Calculated properties

r2SCAN predicts that tetragonal Y2CuAuAl6 (No. 99) has a Fermi-level DOS projected onto Y 4d orbitals (per eV per Y atom) of 0.46, a Fermi-level DOS projected onto Cu 3d orbitals (per eV per Cu atom) of 0.052, a Fermi-level DOS projected onto Au 5d orbitals (per eV per Au atom) of 0.050 and a Fermi-level DOS projected onto Al 3p orbitals (per eV per Al atom) of 0.18.